DFT results

a-Sb–Te (35 at.% Sb and 65 at.% Te); r²SCAN+rVV10 (remark: a learned potential made the glass; the Young's modulus and mean coordination missed their lab checks); mean bond length: 2.892 Å